the reaction TiBr4* + Si* → TiBr3* + SiBr* on Si-terminated C54-TiSi2(111) was studied in harmonic transition-state theory on rev-vdW-DF2 (remark: this method missed its lab check on barriers; the barrier may be too low, as DFT didn't follow the whole path), where its log10 of the reverse rate coefficient in s⁻¹ per surface site at 300 °C, for unit coverages of the reacting species equals 7.3.
the W(CO)6 + O → W(CO)5 + CO2 reaction with all species adsorbed on W(110) was studied in harmonic transition-state theory on RPBE//rev-vdW-DF2 (remark: DFT didn't follow the whole path), where its log10 of the reverse rate coefficient in s⁻¹ per surface site at 300 °C, for unit coverages of the reacting species equals -11.0.
Within harmonic transition-state theory on RPBE//rev-vdW-DF2, the reaction Mo((CH3)3CN)2(C2H5)Cl* → Mo((CH3)3CN)2Cl* + C2H5* on Mo(110) (remark: an earlier saddle may be higher) is found to have a log10 of the reverse rate coefficient in s⁻¹ per surface site at 300 °C, for unit coverages of the reacting species of 7.0.
the decomposition of MoN(CO)2* to Mo(CO)2* + N* on the Mo/N-terminated (001) surface of β-Mo2N was studied in harmonic transition-state theory on RPBE//rev-vdW-DF2 (remark: the surface itself rearranges; the barrier may be far too high, as the path may not begin at the reactant's lowest pose), where its log10 of the reverse rate coefficient in s⁻¹ per surface site at 300 °C, for unit coverages of the reacting species equals -0.1.